Simulation summary

1. trigonal barium osmium ruthenium oxide (BaOsRuO₆) in P312, #149: DFT-PBEsol (remark: doubtful) C33 91.45 GPa, C44 33.15 GPa, largest single-site spin moment (m_max) 0.665 μ_B, Hill-averaged Poisson ratio 0.347, speed of sound (longitudinal, polycrystalline) 4.644 km s⁻¹, aggregate shear-wave velocity V_S 2.248 km s⁻¹
2. tetragonal intermetallic BaCa₄Cd in P4/mmm, #123: DFT-PBEsol C33 24.19 GPa, C44 14.16 GPa, Hill-averaged Poisson ratio 0.267, speed of sound (longitudinal, polycrystalline) 3.320 km s⁻¹, aggregate shear-wave velocity V_S 1.872 km s⁻¹, Θ_D (elastic) 183.5 K